## ZrOsTe(110) slab in F-43m
r2SCAN results
work function φ: 3.7 eV

## Ni5InTe2 in I4/mmm
r2SCAN results
remark: the magnetic order is undecided
largest atom-resolved magnetic moment: 0.24 μ_B
magnetisation μ$_{0M}$: 0.00 T
magnitude of the spin polarization at the Fermi level: 0.00 %
ferromagnetic stabilization energy relative to the lowest competing magnetic order: -1 meV per magnetic atom